DFT results

With DFT (r2SCAN), we obtain for cubic GaAs (F-43m) (compressed along the [110] axis, cell otherwise free to relax) a stiffness of the softest long-wavelength acoustic mode at 10% compressive strain of 12.7 GPa and a stiffness of the softest long-wavelength acoustic mode at 14% compressive strain of 1.7 GPa.